CaIn2O4 (space group P21/m, #11)
functional: DFT (r2SCAN)
unit cell dimension a: 6.279 Å
unit cell dimension b: 4.299 Å
c: 7.359 Å
density: 5.607 g/cm^3
mean distance to the closest neighbouring atom: 2.151 Å
lattice angle β of the conventional cell: 95.84 deg